Calculated properties

[r2SCAN ΔSCF on r2SCAN+rVV10 geometries] α-cristobalite SiO2(101) surface with 4.9 single silanol groups per nm², surface O atom (bonded to Si, and to B of the adsorbate; 0.3 Å below the adsorbate-free surface's top heavy atom) beside the adsorbed product of the step O-H* + BCl3 → O-BCl2* + HCl, coverage 0.61 per nm² (remark: its lab check passed, but had no case like this; the product may have lower forms): core-level O 1s binding energy (from the vacuum level of the adsorbate-free surface, calibrated to one measured line) = 538.67 eV, core-level O 1s binding-energy shift (relative to the substrate's own line) = 0.70 eV, initial-state part of the O 1s shift (relative to the substrate's own line) = 0.70 eV, final-state (screening) part of the O 1s shift (relative to the substrate's own line) = 0.00 eV